Simulation summary

Mg₂TiGeSe₆ (R3, No. 146) by PBE => mass density 4.621 g/cm3, average nearest-neighbour interatomic distance 2.573 Å, unit cell dimension a 6.630 Å, cell length c 18.21 Å, mean bond length between the Se site and its 4 nearest neighbours 2.667 Å
potassium silver gold phosphide (K₄AgAuP₂) (C2/m, No. 12), C2/m ordering, 33% unlike pairs by PBEsol => mass density 3.984 g/cm3, average nearest-neighbour interatomic distance 2.855 Å, unit cell dimension a 14.06 Å, b-axis lattice constant 9.728 Å, cell length c 9.619 Å, β (conventional cell) 96.18 degrees
CaTi4Se8 (R-3m) by PBE => mass density 4.520 g/cm3, average nearest-neighbour interatomic distance 2.592 Å, unit cell dimension a 7.181 Å, cell length c 21.31 Å, mean bond length between the Se site and its 3 nearest neighbours 2.583 Å
copper zinc arsenide (CuZnAs) (F4̄3m, No. 216), +1% biaxial strain parallel to (001) by PBEsol => mass density 6.874 g/cm3, average nearest-neighbour interatomic distance 2.520 Å, minimum first-shell distance around As 2.520 Å, first-shell As bond distance (max.) 2.520 Å, lattice strain perpendicular to the (001) planes -1.761 %
indium gallium aluminum nitride (In₂GaAlN₄) (P3m1, No. 156), P3m1 ordering, 30% unlike pairs by PBEsol => mass density 6.035 g/cm3, average nearest-neighbour interatomic distance 1.983 Å, unit cell dimension a 3.333 Å, cell length c 21.88 Å
titanium chloride (TiCl₄) (P2/c, No. 13) by PBE+D3(BJ) => mass density 2.541 g/cm3, average nearest-neighbour interatomic distance 2.256 Å, unit cell dimension a 6.107 Å, b-axis lattice constant 7.216 Å, cell length c 5.911 Å, β (conventional cell) 107.8 degrees [experiment: TiCl4 (P21/c): density 2.06 g/cm³ (solid state)]
body-centered cubic Ir by PBE => mass density 21.14 g/cm3, average nearest-neighbour interatomic distance 2.697 Å, unit cell dimension a 3.114 Å, d_min(Ir–any atom) 2.697 Å [experiment: Ir (fcc, Fm-3m): density 22.5 g/cm³ (293 K)]
CuNa₂SbI₆ (P4/m, No. 83) by PBE => mass density 4.377 g/cm3, average nearest-neighbour interatomic distance 3.020 Å, unit cell dimension a 8.005 Å, cell length c 5.877 Å, mean bond length between the Cu site and its 6 nearest neighbours 2.884 Å
PtSi (Pm-3m) by PBE => mass density 12.70 g/cm3, average nearest-neighbour interatomic distance 2.666 Å, unit cell dimension a 3.078 Å, d_min(Pt–any atom) 2.666 Å [experiment: PtSi (MnP type, Pnma): density 12.394 g/cm³ (X-ray density)]
Zr₂Si₃C₄Ge (R3m, No. 160) by rev-vdW-DF2 => mass density 4.660 g/cm3, average nearest-neighbour interatomic distance 2.013 Å, unit cell dimension a 3.182 Å, cell length c 47.24 Å, avg. 1NN shell distance (Zr site) 2.157 Å
NaAgI₂O₆ (Pc, No. 7) by PBEsol => mass density 4.833 g/cm3, average nearest-neighbour interatomic distance 1.915 Å, unit cell dimension a 5.395 Å, b-axis lattice constant 10.15 Å, cell length c 7.893 Å, β (conventional cell) 130.1 degrees
hafnium niobium aluminum carbide (HfNbAlC) (P6̄m2, No. 187) by PBE => mass density 8.291 g/cm3, average nearest-neighbour interatomic distance 2.400 Å